1. Cu2Ni3(100) slab [C2/m, #12]: RPBE (remark: on the NiCu side of (100), next to Ni) barrier to splitting gaseous H2O in RPBE 0.65 eV, barrier to splitting adsorbed H2O in RPBE 0.80 eV, transition-state energy for splitting H2O in RPBE 0.65 eV, energy of H2O's fragments side by side in RPBE -0.27 eV
2. Cu2ZrP2(01-11) slab [P-3m1, #164]: RPBE (remark: on (01−11), O next to Zr, H to P and Zr) barrier to splitting gaseous H2O in RPBE 0.47 eV, barrier to splitting adsorbed H2O in RPBE 0.90 eV, transition-state energy for splitting H2O in RPBE 0.47 eV